We ran LAK on r2SCAN geometries on an In atom (with a share of the trapped electrons; neighbours O at 2.21, 2.23, 2.29, 2.33 and 2.60 Å; nearest metal Ga at 2.60 Å; 1.83 Å from the defect) at an O vacancy holding one H (charge -1; as H on metal; the missing O was bonded to 2 In and 1 Ga; nearest metals Ga at 1.5 Å, In at 1.8 Å, In at 2.3 Å, Zn at 3.1 Å and Zn at 3.2 Å) in amorphous phase of InGaZnO₄ (3 K/ps quench) (remark: such values missed their lab check, which had only other elements; a learned potential made the glass; it may ionize in a larger cell; metals trap two of the electrons, and in HSE06 such forms are almost never as stable as charge +1) and found that its quadrupole coupling C_Q of ¹¹⁵In is -272 MHz and its field-gradient asymmetry η is 0.66.